* AgTa2O6 [Pbcn]: r²SCAN ρ 8.44 g/cm3, E$_{hull}$ (compound itself excluded from the hull) 59 meV per atom, cohesive energy (E$_{coh}$) 6.38 eV per atom